Formula; Symmetry; Case; Theory; Result
RhNb14Ta; P4/mmm; neutral rhodium-on-niobium antisite defect (site 5 of 5), 32-atom cell; HSE06; electronic density of states near the Fermi level (within about 0.4 eV) 0.848 states/eV per atom
L12 Pt3Ag; Pm-3m; Fe substituting for Pt, 1 in 24; PBEsol; substitution energy E_sub -0.01 eV